Within r2SCAN, an As atom occupying a Co lattice site (AsCo) in AlCo₂Si₂ [P3̄m1] (8.33% As) is found to have an a-axis length of 3.961 Å, a cell length c of 4.587 Å, a ⟨d⟩ from the doped site to its 11 NNs of 2.619 Å and a relative change in volume per atom of 3.567 %. V₂Ta₃Hf₂C₇ [R3m] was studied in optB88-vdW, where its DOS near E_F (about ±0.4 eV) equals 0.368 states/eV per atom. Ag2Al2S3Te [C2] was studied in HSE06, where its E_form equals -0.77 eV per atom. AlGa₃Sb₂As₂ [Amm2] was studied in MACE-MPA-0 (machine-learned potential), where its Hill shear modulus equals 27.94 GPa, its aggregate Young's modulus Y (VRH) equals 71.36 GPa, its maximum zone-centre phonon frequency ω_max of the modelled cell equals 306.1 cm^-1, its mixing enthalpy with respect to Amm2 Ga₃AlSb₄ and Amm2 Ga₃AlAs₄ equals 26.05 meV/atom, its Poisson's ratio from the Hill-averaged bulk and shear moduli equals 0.277 and its empirically estimated Vickers hardness equals 4.218 GPa.